DFT results

| compound | symmetry | case | method | near-Fermi-level density of states (DOS, window half-width ≈ 0.4 eV) [states/eV per atom] |
|---|---|---|---|---|
| YC | C2/m, #12 | - | DFT (PBEsol) | 0.532 |
| La₂AgGa₁₀ | C2/m, #12 | - | DFT (r2SCAN) | 0.272 |
| Ga2B3N3As2 | Cm | Ge substituting for As (3-fold site), 25% Ge | r2SCAN-L | 0.042 |
| Ni₈PtSi₃ | P1, #1 | near pair | GAM | 0.717 |
| SrZn₂Al₅ | Immm, #71 | Cd-for-Al substitution (CdAl) (7-fold site), substituted fraction x = 1/20 | DFT (r2SCAN) | 0.250 |
| SrNb₅O₈ | P4/m, #83 | - | optB86b-vdW | 0.205 |
| MoIr₅ | Amm2, #38 | - | DFT (PBEsol) | 0.797 |
| TaW₃ | P4/mmm, #123 | Zr-for-Ta substitution (ZrTa), substituted fraction x = 1/8 | r2SCAN+SOC | 0.393 |
| Zr₃Se₂Te₄ | P3̄m1, #164 | Cl-for-Se substitution (ClSe), substituted fraction x = 1/8 | r2SCAN+D3(BJ) | 0.342 |
| Ta₃Sn | Pm3̄n, #223 | Au-for-Sn substitution (AuSn), substituted fraction x = 1/8 | GAM | 0.991 |
| RhPd₃As₈ | R3̄, #148 | - | MS0 | 0.292 |
| Ba₂NiGe | R3m, #160 | neutral Ba monovacancy (VBa) (site 2 of 2), periodic cell with 28 atoms | DFT (r2SCAN) | 0.885 |